Calculated properties

Q: What does HSE give for arsenic on the silicon site adjacent to hydrogen in an interstitial position in α-quartz O2Si [P3221]?
A: The binding energy (positive if they attract) (As_Si(-1) + H_i(+1) → As_Si–H_i(0)) is 3.27 eV and the binding energy (positive if they attract) (As_Si(-1) + H_i(-1) → As_Si–H_i(-2)) is -0.42 eV.

Q: What does HSE give for beryllium on the gallium site adjacent to titanium on the gallium site in β-Ga2O3 [C2/m]?
A: The binding energy (positive if they attract) (Fermi level at mid-gap) is 0.62 eV, the binding energy (positive if they attract) (Fermi level at the conduction band's bottom) is 0.08 eV and the binding energy (positive if they attract) (between neutral defects) is 2.95 eV.

Q: What does HSE give for N on Ge's site next to S on Ge's site in diamond-cubic Ge [Fd-3m]?
A: The binding energy (positive if they attract) (Fermi level at the valence band's top) is 1.70 eV, the binding energy (positive if they attract) (Fermi level at mid-gap) is 2.29 eV, the binding energy (positive if they attract) (Fermi level at the conduction band's bottom) is 1.63 eV and the binding energy (positive if they attract) (between neutral defects) is 2.00 eV.

Task: estimate the HSE result for chlorine on the oxygen site adjacent to chlorine on the oxygen site in alpha-Al2O3 [R-3c].
Answer: binding energy (positive if they attract) (Cl_O(+1) + Cl_O(+1) → Cl_O–Cl_O(+2)) 0.10 eV

Q: What does PBE0 give for yttrium on the zirconium site adjacent to yttrium on the zirconium site in HfO4Zr [Pc] (an ordered alloy) (remark: the host may rearrange around Y_Zr–Y_Zr(+1); the host may rearrange around Y_Zr(+1))?
A: The binding energy (positive if they attract) (Y_Zr(0) + Y_Zr(+1) → Y_Zr–Y_Zr(+1)) is 0.90 eV.

Q: What does HSE give for carbon on the arsenic site adjacent to a vacant gallium site in zinc-blende AsGa [F-43m] (remark: C_As–v_Ga can rearrange into a lower defect; v_Ga can rearrange into a lower defect)?
A: The binding energy (positive if they attract) (Fermi level at mid-gap) is -0.51 eV and the binding energy (positive if they attract) (Fermi level at the conduction band's bottom) is -1.17 eV.

Q: What does PBE0 give for tin on the zinc site adjacent to tin on the zinc site in wurtzite OZn (remark: Sn_Zn–Sn_Zn(+4) may not be converged)?
A: The binding energy (positive if they attract) (Sn_Zn(+2) + Sn_Zn(+2) → Sn_Zn–Sn_Zn(+4)) is -1.47 eV.

Task: estimate the r²SCAN result for titanium on the aluminum site adjacent to zinc on the aluminum site in wurtzite AlN.
Answer: binding energy (positive if they attract) (Ti_Al(+1) + Zn_Al(0) → Ti_Al–Zn_Al(+1)) 0.19 eV, binding energy (positive if they attract) (Ti_Al(+1) + Zn_Al(-1) → Ti_Al–Zn_Al(0)) 0.68 eV and binding energy (positive if they attract) (Ti_Al(0) + Zn_Al(-1) → Ti_Al–Zn_Al(-1)) 0.15 eV

Task: estimate the HSE result for C on O's site next to interstitial F in monoclinic HfO2 [P21/c] (remark: the host may rearrange around C_O–F_i(-1); C_O–F_i can rearrange into a lower defect; F_i can rearrange into a lower defect).
Answer: binding energy (positive if they attract) (C_O(0) + F_i(-1) → C_O–F_i(-1)) 1.49 eV

Task: estimate the r²SCAN result for Ca on Ga's site next to Mn on Ga's site in wurtzite GaN [P63mc].
Answer: binding energy (positive if they attract) (Ca_Ga(0) + Mn_Ga(+1) → Ca_Ga–Mn_Ga(+1)) 1.46 eV, binding energy (positive if they attract) (Ca_Ga(-1) + Mn_Ga(+1) → Ca_Ga–Mn_Ga(0)) 0.83 eV, binding energy (positive if they attract) (Ca_Ga(-1) + Mn_Ga(0) → Ca_Ga–Mn_Ga(-1)) 0.36 eV and binding energy (positive if they attract) (Ca_Ga(-1) + Mn_Ga(-1) → Ca_Ga–Mn_Ga(-2)) -0.43 eV

Task: estimate the HSE result for Al on Si's site next to N on C's site in 3C-SiC [F-43m] (remark: Al_Si(0) may not be converged).
Answer: binding energy (positive if they attract) (Fermi level at the valence band's top) 0.82 eV and binding energy (positive if they attract) (between neutral defects) 3.04 eV

Task: estimate the PBE0 result for a vacancy of Zn next to a vacancy of Zn in InGaZnO4 [P2/m] (an ordered alloy) (remark: v_Zn–v_Zn can rearrange into a lower defect).
Answer: binding energy (positive if they attract) (v_Zn(-2) + v_Zn(-1) → v_Zn–v_Zn(-3)) -0.12 eV

Q: What does HSE give for hydrogen in an interstitial position adjacent to hydrogen in an interstitial position in N2OSi2 [Cmc21]?
A: The binding energy (positive if they attract) (Fermi level at the valence band's top) is -0.83 eV, the binding energy (positive if they attract) (Fermi level at mid-gap) is 2.25 eV and the binding energy (positive if they attract) (between neutral defects) is 4.47 eV.

Task: estimate the HSE result for yttrium on the calcium site adjacent to a vacant calcium site in CaF2 [Fm-3m] (remark: the host may rearrange around Y_Ca(-1)).
Answer: binding energy (positive if they attract) (Fermi level at the conduction band's bottom) -0.24 eV

Task: estimate the HSE result for aluminum on the zirconium site adjacent to strontium on the zirconium site in monoclinic O2Zr.
Answer: binding energy (positive if they attract) (Al_Zr(-1) + Sr_Zr(-2) → Al_Zr–Sr_Zr(-3)) 0.24 eV

Task: estimate the HSE result for magnesium on the silicon site adjacent to magnesium on the silicon site in β-N4Si3.
Answer: binding energy (positive if they attract) (Fermi level at mid-gap) -2.13 eV